Simulation summary

compound	case	theory	disordering temperature by a cluster expansion [K]	temperature of full disorder by a cluster expansion [K]	share of antisites at 1000 K by a cluster expansion [%]	ordering energy by a cluster expansion [meV per atom]
Heusler Ni2TiAl	pair: Al Ti	PET-OMATPES, in a cluster expansion (on structures that the potential relaxed and DFT didn't)	3603	3729	0.0	100